DFT results

According to PBEsol, a (112̄0) slab of Zr₂N₂Te (space group P6₃/mmc, No. 194) (d_slab = 7.3 Å) has a surface energy of 1.2 J/m².

According to PET-OMat-S (machine-learned potential), the (100) surface of CaPtAl (space group Pnma) (3.5 Å film) has a surface energy of 1.0 J/m².

According to HSE06, a (001) slab of thallium manganese chloride (space group Pnma, No. 62) (d_slab = 7.2 Å) has a surface energy of 0.1 J/m².

At the r2SCAN level, the (11-20) surface of CoCuSnBi (space group P3m1) (6.1 Å film) shows a surface energy of 1.1 J/m².

According to SevenNet-0 (machine-learned potential), the (001) surface of TiNb2 (space group Cmcm) (9.5 Å film) has a surface energy of 2.1 J/m².

According to r2SCAN, a (001) slab of La₂Ni₃Si₂ (space group C2/m, No. 12) (d_slab = 17.8 Å) has a surface energy of 1.4 J/m².

According to r2SCAN, the (110) surface of Ca2Pd6Sb (space group C2/m) (9.7 Å film) has a surface energy of 1.2 J/m².

At the HSE06 level, a (100) slab of MnPt₅ (space group Cmmm, No. 65) (d_slab = 7.7 Å) (remark: doubtful: it includes the strain energy of another functional's geometry) shows a surface energy of 2.1 J/m².

According to SevenNet-0 (machine-learned potential), a (100) slab of Zr₄TaC₄ (space group I4/m, No. 87) (d_slab = 14.5 Å) has a surface energy of 1.9 J/m².

According to rMS-RPBEl, a (110) slab of Au₄Ag (space group C2/m, No. 12) (d_slab = 10.3 Å) (remark: doubtful: it includes the strain energy of another functional's geometry) has a surface energy of 1.0 J/m².

At the SevenNet-0 (machine-learned potential) level, a (110) slab of aluminum arsenide (d_slab = 6.0 Å) shows a surface energy of 0.6 J/m².

At the mBEEF level, a (100) slab of Sc₂BiO (space group P4/nmm, No. 129) (d_slab = 10.5 Å) (remark: doubtful: it includes the strain energy of another functional's geometry) shows a surface energy of 0.9 J/m².